First-principles data

With HSE, we obtain for a vacancy–vacancy defect pair (V(Si)–V(N)) in β-Si3N4 (nitrogen site having 3 silicon neighbours, mean distance 1.73 Å, excess of spin-up over spin-down worth 1 μB at charge -2 and 0 μB at charge -3) (remark: one charge is never the lowest (negative U); such energies were too low in their lab check) a vertical emission energy if radiative (electron capture at charge -2) of 2.50 eV, a vertical photoionization energy (electron release from charge -3) of 4.07 eV, a vertical emission energy if radiative (hole capture at charge -3) of 1.69 eV and a vertical photoionization energy (hole release from charge -2) of 3.27 eV.
Calculations on the gas-phase dissociative ionization e⁻ + TiCpH2 → TiCpH + H⁺ + 2 e⁻ with PBE0-D3(BJ)//ωB97X-D3(BJ) (remark: not checked against measurements) yield a thermochemical threshold energy at 0 K of 15.95 eV.
With HSE, we obtain for an interstitial F atom (F(i)) in Si2CN4 in Aea2 (remark: a lower state may be missing; the guest may have taken a host atom's site; this method missed its lab check on levels) a zero phonon line (electron capture at charge 0) of 4.30 eV, a relaxation energy (electron capture at charge 0) of 1.33 eV, an emission peak if radiative (electron capture at charge 0) of 2.97 eV and an emission width at 300 K (electron capture at charge 0) of 0.81 eV.
Calculations on the gas-phase dissociative ionization e⁻ + As(OMe)3 → As(OMe)2⁺ + OCH3 + 2 e⁻ with r2SCAN-D4//ωB97X-D3(BJ) (remark: not checked against measurements) yield a thermochemical threshold energy at 0 K of 10.04 eV.
Calculations on the band of the antisymmetric Mo-F stretch of F bonded to Mo (mixed with the bend of OH bonded to two Al; 2 modes per cell) at the reacting site before the step O-H* + O-MoF5* → (O)2MoF4* + HF (earlier: MoF6 binds at O-H and loses F as HF) on (0001)-oriented α-Al2O3 with a hydroxylated surface (15.3 bridging OH sites/nm²) (A_cell = 1.4 nm²) with r2SCAN+rVV10 (remark: less sure, as it couples to atoms that were held) yield a share of the named motion in the band of 60 %.
Calculations on the gas-phase reaction Ti(NMe2)4 + H2O → Ti(NMe2)3(OH) + HNMe2 with r2SCAN-D4//PBE0-D3(BJ) (remark: not checked against measurements; the barrier from the reactants' complex may be much higher) yield an activation enthalpy at 298 K (one step, from separated reactants) of -7.1 kJ/mol.
Calculations on the reaction [C6H5N]H* + TiCl4 → [C6H5N]TiCl3* + HCl at a full inhibitor layer of aniline (bound by aniline → C6H6N* + ½ H2; 4.5 per nm²), less one molecule per cell, on pristine (100) surface of TiN (slab cell with a surface area of 1.78 nm²) with rev-vdW-DF2//r2SCAN+rVV10 (remark: not checked against measurements) yield a reaction energy (from the separated reactants to the separated products) of -0.94 eV.
Calculations on the reaction Hthd → thd* + H* (by O-H scission; Hthd = 2,2,6,6-tetramethyl-3,5-heptanedione (enol)) on clean Cu(111) surface (slab cell with a surface area of 1.48 nm²) with r2SCAN+rVV10 yield a Bader charge of the reacting H atom at the transition state of 0.13 e.
Calculations on Ti on the Hf site (Ti(Hf)) in ordered Hf0.5Zr0.5O2 in Pc (alloy with ordered site occupancies, energetically preferred defect structure taken separately for each charge) with DD-r2SCAN (remark: not checked against measurements) yield a relaxation volume (charge 0) of -4.0 Å³, a slope of the formation energy with tensile biaxial strain in the (001) plane (charge 0) of 79 meV/% and a slope of the formation energy with tensile strain under uniaxial stress along [100] (charge 0) of 9 meV/%.
Calculations on aniline adsorbed on bare amorphous InGaZnO4 (coverage 0.86 per nm², intact) with ωB97M-V//r2SCAN+rVV10 (remark: not checked against measurements; one small patch, and a learned potential made the glass) yield an adsorption energy (negative if bound) of -2.09 eV.
Calculations on an ordered monolayer of the thiol C2H6S (R-SH → RS* + H*, R = ethyl, H* on a surface anion) on pristine (111) face of Cu2O (1-molecule cell, 3.23 molecules/nm²) with optB88-vdW on rev-vdW-DF2 geometries (remark: not checked against measurements; a non-stoichiometric surface may be more stable; includes a rearrangement of the surface) yield a reaction energy per molecule (from the uncoated surface and the gas, negative if favourable) of -1.91 eV.
Calculations on cobalt interstitial at the Lomer edge dislocation in Si in Fd-3m (Burgers vector 1/2⟨110⟩, line along ⟨110⟩, glide plane (001), core structure: 5/7 ring, one defect per 15.4 Å of line) with r²SCAN (remark: not checked against measurements; the crystal between the cell's cores is strongly sheared) yield a transition level above the bulk valence band (+1/0, at the core) of 0.27 eV and a transition level above the bulk valence band (+1/0, in the bulk) of 0.55 eV.